When Sc2Rh4Cu2B (space group I4/mmm) is calculated with r2SCAN, the E_f is -0.7 eV atom⁻¹.